First-principles data

1. PtCoZr₄ [#97]: vdW-DF2 (remark: doubtful: it includes the strain energy of another functional's geometry) enthalpy of formation -0.45 eV per atom
2. Cd₂Ag₂ScLaP₄ [#156], superlattice, 2/2 stacking: BEEF-vdW enthalpy of formation -0.58 eV per atom
3. In₄RhPt [#123], superlattice, 1/1 stacking: LDA (remark: doubtful: it includes the strain energy of another functional's geometry) enthalpy of formation -0.40 eV per atom
4. Ag₂SiSSe₂ [#36]: LDA enthalpy of formation -0.27 eV per atom
5. ordered RbZnAs₀.₅P₀.₅ [#187], superlattice, 1/1 stacking: HSE06 enthalpy of formation -0.50 eV per atom
6. GaAlZnCoSc₄ [#166], superlattice, 2/2 stacking: SevenNet-0 (machine-learned potential) enthalpy of formation -0.47 eV per atom
7. Nb4Te4SeS [Cm], 1 + 1 superlattice: PBEsol enthalpy of formation -0.67 eV per atom
8. ordered PbCd₀.₅Hg₀.₅S₁.₅Se₀.₅ [#160], superlattice, 2/2 stacking: HSE06 enthalpy of formation -0.42 eV per atom